According to LDA, an anatase TiO2 supercell of 8 formula units with 1 N and 1 F substituting for O (lowest arrangement found, stress-free, space group Cmm2, the ideal anatase cell's axes a ≤ b) (remark: the same calculation in r2SCAN+rVV10 missed its lab check) has a soft-mode frequency along a of 258 cm-1, a soft-mode frequency along b of 169 cm-1, a soft-mode frequency along c of 337 cm-1, a soft-mode share of the ionic permittivity along a of 0.44, a soft-mode share of the ionic permittivity along b of 0.23 and a soft-mode share of the ionic permittivity along c of 0.37.
According to PBEsol, TiO2 (rutile) (I212121 phase, (110) thin film with 0% in-plane biaxial strain, axes as in undistorted rutile, a ≤ b) (remark: the same calculation in r2SCAN+rVV10 missed its lab check; its symmetry isn't settled; r2SCAN+rVV10 missed a lab check of how strain shifts anatase's soft mode; undoped rutile TiO2 comes out much too soft) has a soft-mode frequency along a of 104 cm-1, a soft-mode frequency along b of 104 cm-1, a soft-mode frequency along c of 73 cm-1, a soft-mode share of the ionic permittivity along a of 0.49, a soft-mode share of the ionic permittivity along b of 0.49 and a soft-mode share of the ionic permittivity along c of 0.97.
According to LDA, Ca-substituted perovskite SrTiO3 (4 Ca on Sr sites per 8 formula units) (epitaxial (111) film, in-plane biaxial strain of 0%, single quasirandom supercell with P1 symmetry, a ≤ b ≤ c in pseudocubic notation) (remark: the same calculation in r2SCAN+rVV10 missed its lab check; the perovskite cell's tilts and polarity may come from its cation order; the cell is polar, so this may be a frozen ferroelectric's response; r2SCAN+rVV10 missed a lab check of how strain shifts anatase's soft mode; omits the quantum motion that keeps real SrTiO3 non-polar) has a soft-mode frequency along a of 105 cm-1, a soft-mode frequency along b of 29 cm-1, a soft-mode frequency along c of 63 cm-1, a soft-mode share of the ionic permittivity along a of 0.30, a soft-mode share of the ionic permittivity along b of 0.88 and a soft-mode share of the ionic permittivity along c of 0.13.
According to r²SCAN+rVV10, TiO2 in the rutile structure with Ti partially replaced by Ga and Mo (2 and 1, respectively, in 8 formula units) (stress-free Imm2 phase, lowest-energy configuration sampled, parent rutile axes ordered a ≤ b) (remark: this method missed its lab check; the cell is polar, so this may be a frozen ferroelectric's response; undoped rutile TiO2 comes out much too soft) has a soft-mode frequency along a of 81 cm-1, a soft-mode frequency along b of 81 cm-1, a soft-mode frequency along c of 131 cm-1, a soft-mode share of the ionic permittivity along a of 0.44, a soft-mode share of the ionic permittivity along b of 0.44 and a soft-mode share of the ionic permittivity along c of 0.36.
At the PBEsol level, the anatase modification of TiO2 ((001) film clamped to the lattice of LaNiO3, space group I41/amd, the ideal anatase cell's axes a ≤ b) (remark: the same calculation in r2SCAN+rVV10 missed its lab check; r2SCAN+rVV10 missed a lab check of how strain shifts anatase's soft mode) shows a soft-mode frequency along a of 209 cm-1, a soft-mode frequency along b of 209 cm-1, a soft-mode frequency along c of 331 cm-1, a soft-mode share of the ionic permittivity along a of 0.88, a soft-mode share of the ionic permittivity along b of 0.88 and a soft-mode share of the ionic permittivity along c of 1.
According to r²SCAN+rVV10, rutile TiO2 with 2 Ti replaced by Ga and 1 oxygen vacancy in a supercell of 24 formula units (lowest arrangement found, stress-free, space group Amm2, the ideal rutile cell's axes a ≤ b) (remark: this method missed its lab check; undoped rutile TiO2 comes out much too soft) has a soft-mode frequency along a of 60 cm-1, a soft-mode frequency along b of 60 cm-1, a soft-mode frequency along c of 64 cm-1, a soft-mode share of the ionic permittivity along a of 0.12, a soft-mode share of the ionic permittivity along b of 0.12 and a soft-mode share of the ionic permittivity along c of 0.15.
According to r²SCAN+rVV10, an anatase TiO2/GeO2 (100) superlattice (1 and 1 cation planes in turn, stress-free, space group P21/m, the ideal anatase cell's axes) (remark: this method missed its lab check) has a soft-mode frequency along a of 288 cm-1, a soft-mode frequency along b of 310 cm-1, a soft-mode frequency along c of 460 cm-1, a soft-mode share of the ionic permittivity along a of 0.41, a soft-mode share of the ionic permittivity along b of 0.52 and a soft-mode share of the ionic permittivity along c of 0.98.
At the PBEsol level, rutile TiO2 with 1 Al for Ti and 1 F for O in 8 formula units (lowest arrangement found, stress-free, space group Cm, the ideal rutile cell's axes a ≤ b) (remark: the same calculation in r2SCAN+rVV10 missed its lab check; the cell is polar, so this may be a frozen ferroelectric's response; undoped rutile TiO2 comes out much too soft) shows a soft-mode frequency along a of 91 cm-1, a soft-mode frequency along b of 91 cm-1, a soft-mode frequency along c of 91 cm-1, a soft-mode share of the ionic permittivity along a of 0.12, a soft-mode share of the ionic permittivity along b of 0.12 and a soft-mode share of the ionic permittivity along c of 0.12.